Formula	Symmetry	Functional	Remark	Result
PtLi	P-6m2	r²SCAN + Boltzmann transport	this method missed its lab check	phonon-limited electrical resistivity along a at 673 K 7.72 uOhm cm; electron-phonon resistivity at 673 K along [001] 27.5 uOhm cm; directionally averaged electron-phonon resistivity at 673 K 10.2 uOhm cm
hexagonal close-packed osmium	-	r²SCAN + Boltzmann transport	-	phonon-limited electrical resistivity along a at 673 K 20.0 uOhm cm; electron-phonon resistivity at 673 K along [001] 13.4 uOhm cm; directionally averaged electron-phonon resistivity at 673 K 17.2 uOhm cm
AlTa3C2	P63/mmc	r²SCAN + Boltzmann transport	this method missed its lab check	phonon-limited electrical resistivity along a at 673 K 63.6 uOhm cm; electron-phonon resistivity at 673 K along [001] 92.0 uOhm cm; directionally averaged electron-phonon resistivity at 673 K 70.9 uOhm cm
Pd2Be	I4/mmm	r²SCAN+SOC + Boltzmann transport	the same calculation in r2SCAN missed its lab check	phonon-limited electrical resistivity along a at 673 K 7.37 uOhm cm; electron-phonon resistivity at 673 K along [001] 12.0 uOhm cm; directionally averaged electron-phonon resistivity at 673 K 8.46 uOhm cm
Pd2CaP2	I4/mmm	r²SCAN+SOC + Boltzmann transport	the same calculation in r2SCAN missed its lab check	phonon-limited electrical resistivity along a at 673 K 74.6 uOhm cm; electron-phonon resistivity at 673 K along [001] 28.9 uOhm cm; directionally averaged electron-phonon resistivity at 673 K 48.8 uOhm cm
Pd2Ta	Immm	RPBE + Boltzmann transport	the same calculation in r2SCAN missed its lab check	phonon-limited electrical resistivity along a at 673 K 31.4 uOhm cm; phonon-limited electrical resistivity along b at 673 K 29.1 uOhm cm; electron-phonon resistivity at 673 K along [001] 70.5 uOhm cm; directionally averaged electron-phonon resistivity at 673 K 37.3 uOhm cm
YAu2	I4/mmm	RPBE + Boltzmann transport	the same calculation in r2SCAN missed its lab check	phonon-limited electrical resistivity along a at 673 K 30.2 uOhm cm; electron-phonon resistivity at 673 K along [001] 22.6 uOhm cm; directionally averaged electron-phonon resistivity at 673 K 27.2 uOhm cm
Al2Zn2Ca	I4/mmm	RPBE + Boltzmann transport	the same calculation in r2SCAN missed its lab check	phonon-limited electrical resistivity along a at 673 K 21.0 uOhm cm; electron-phonon resistivity at 673 K along [001] 29.5 uOhm cm; directionally averaged electron-phonon resistivity at 673 K 23.2 uOhm cm
Mo3Al8	C2/m	r²SCAN + Boltzmann transport	this method missed its lab check; it has a gap in HSE06, so may be no metal	phonon-limited resistivity at 673 K, xx component, along a 293 uOhm cm; phonon-limited resistivity at 673 K, yy component, along b 665 uOhm cm; zz component of the phonon-limited resistivity tensor at 673 K 303 uOhm cm; phonon-limited ρ_xz at T = 673 K -76.5 uOhm cm; directionally averaged electron-phonon resistivity at 673 K 345 uOhm cm
NiAl3	Pnma	r²SCAN + Boltzmann transport	this method missed its lab check	phonon-limited electrical resistivity along a at 673 K 34.7 uOhm cm; phonon-limited electrical resistivity along b at 673 K 29.0 uOhm cm; electron-phonon resistivity at 673 K along [001] 35.6 uOhm cm; directionally averaged electron-phonon resistivity at 673 K 32.8 uOhm cm
FeB-type hafnium monosilicide	-	r²SCAN+SOC + Boltzmann transport	the same calculation in r2SCAN missed its lab check	phonon-limited electrical resistivity along a at 673 K 59.5 uOhm cm; phonon-limited electrical resistivity along b at 673 K 53.7 uOhm cm; electron-phonon resistivity at 673 K along [001] 67.5 uOhm cm; directionally averaged electron-phonon resistivity at 673 K 59.7 uOhm cm
Nb2B3	Cmcm	r²SCAN + Boltzmann transport	this method missed its lab check	phonon-limited electrical resistivity along a at 673 K 32.7 uOhm cm; phonon-limited electrical resistivity along b at 673 K 45.6 uOhm cm; electron-phonon resistivity at 673 K along [001] 24.6 uOhm cm; directionally averaged electron-phonon resistivity at 673 K 32.2 uOhm cm
D022-Ga3Ti	I4/mmm	r²SCAN + Boltzmann transport	this method missed its lab check	phonon-limited electrical resistivity along a at 673 K 27.7 uOhm cm; electron-phonon resistivity at 673 K along [001] 30.6 uOhm cm; directionally averaged electron-phonon resistivity at 673 K 28.6 uOhm cm
Re3N	P-6m2	r²SCAN+SOC + Boltzmann transport	the same calculation in r2SCAN missed its lab check	phonon-limited electrical resistivity along a at 673 K 44.2 uOhm cm; electron-phonon resistivity at 673 K along [001] 30.3 uOhm cm; directionally averaged electron-phonon resistivity at 673 K 38.3 uOhm cm
Re2C	P63/mmc	PBEsol + Boltzmann transport	the same calculation in r2SCAN missed its lab check	phonon-limited electrical resistivity along a at 673 K 27.3 uOhm cm; electron-phonon resistivity at 673 K along [001] 11.0 uOhm cm; directionally averaged electron-phonon resistivity at 673 K 18.3 uOhm cm
YPd2Si2	I4/mmm	PBEsol + Boltzmann transport	the same calculation in r2SCAN missed its lab check	phonon-limited electrical resistivity along a at 673 K 51.5 uOhm cm; electron-phonon resistivity at 673 K along [001] 22.1 uOhm cm; directionally averaged electron-phonon resistivity at 673 K 35.7 uOhm cm